We ran DFT-PBEsol on the Ga2Ir2LaSr(11-20) surface in P-3m1 (4.3 Å thick) and found that its workfunction is 3.0 eV.

We ran DFT-PBEsol on the Mo3Ta4W2(10-10) surface in P-3m1 (11.7 Å thick) and found that its workfunction is 4.1 eV.

We ran DFT (r2SCAN) on a thin film exposing the (001) face of ordered Mg2In2.5Ga0.5 (thickness ≈ 14 Å, indices referred to the ordered cell, Al substituted for the outermost In) and found that its workfunction is 3.9 eV.

We ran hybrid DFT (HSE06) on a (001) film of BaSr (about 10 Å thick, with La for the outermost Ba) and found that its workfunction is 2.7 eV.

We ran BLYP on the (110) surface of MgScRhPd in F-43m (8.9 Å film) and found that its workfunction is 3.3 eV.

When the Ag8Rh(001) surface in I4/mmm (4.1 Å thick) is calculated with DFT (r2SCAN), the workfunction is 4.5 eV.

We ran hybrid DFT (HSE06) on the (100) surface of YIr2P2 in P4/nmm (4.1 Å film) and found that its workfunction is 4.3 eV.

When the GaPdSc(11-20) surface in P-6m2 (10.9 Å thick) is calculated with r2SCAN+SOC, the workfunction is 4.4 eV.

When the L12-ordered CoPt3(111) surface (4.4 Å thick) is calculated with DFT-PBEsol, the workfunction is 5.6 eV.

When the C2Ta3(11-20) surface in R-3m (7.8 Å thick) is calculated with DFT (r2SCAN), the workfunction is 3.6 eV.

When a thin film exposing the (110) face of BaGaPd (thickness ≈ 10 Å, indices referred to the ordered cell, Ca substituted for the outermost Ba) is calculated with WC, the workfunction is 2.1 eV.

When the (10-11) surface of Co3Sn4 in R-3m (10.3 Å film) is calculated with optPBE-vdW, the workfunction is 4.5 eV.